Simulation summary

tetragonal ZrNi4Si2 (P42/mnm) by r²SCAN -> Bader volume averaged over Zr sites 13.3 Å³, Bader volume averaged over Ni sites 12.0 Å³, Bader volume averaged over Si sites 13.1 Å³
orthorhombic Na2Ba4Mo2O11 (Amm2) by r²SCAN -> electron effective mass 2.30 mₑ
monoclinic Na3TbEr2Te6 (C2/m) by HSE06 (remark: 4f levels left out) -> theoretical energy band gap 1.8 eV
trigonal NaScVBr6 (P-31c) by HSE06 -> theoretical energy band gap 3.1 eV
tetragonal FeCu5Al2 (P4/mmm) by r²SCAN -> compression modulus 147 GPa
hexagonal Nb2Co3Zn (P63/mmc) by r²SCAN -> shear modulus G 67.5 GPa, modulus of elasticity in tension 180 GPa, Poisson's ratio 0.34, theoretical density 8.73 g/cc, bulk modulus under hydrostatic loading 182 GPa, universal anisotropic index 0.72
orthorhombic Y4PdGa3 (Pmm2) by r²SCAN -> stiffness matrix element C11 78.7 GPa, stiffness matrix element C12 72.8 GPa, stiffness matrix element C13 60.0 GPa, stiffness matrix element C22 106 GPa, stiffness matrix element C23 56.6 GPa, stiffness matrix element C33 109 GPa
YCuIn (P63/mmc) by r²SCAN -> In 5p electron count per atom (filled states) 2.7, occupied In 5p band centre relative to E_F -2.04 eV
tetragonal LaBi2O4At (P4/mmm) by r2SCAN shifted to the HSE06 gap -> refractive index for 589 nm light polarised normal to the c axis 2.85, refractive index n_c at 589 nm 2.61
tetragonal YTiIr2Al (I-4m2) by r²SCAN -> real relative permittivity (n² − k²) at 633 nm 5.9, imaginary part of the dielectric function at 633 nm 16
monoclinic Ta2NbPt8 (C2/m) by r²SCAN -> real relative permittivity (n² − k²) at 633 nm 9.1, imaginary part of the dielectric function at 633 nm 29
Sc2Cd2C (R-3m) by r²SCAN -> formation energy -0.4 eV/atom